[r²SCAN+rVV10] CaMgGe (calcium magnesium germanide) in Pnma, No. 62, (100) face, 14.8 Å film: calculated minimum direct band gap = 0.412 eV
[DFT-HSE06] InAl3N4 (indium aluminum nitride) in R3m, No. 160, (11-20) face, 6.4 Å film: calculated minimum direct band gap = 2.512 eV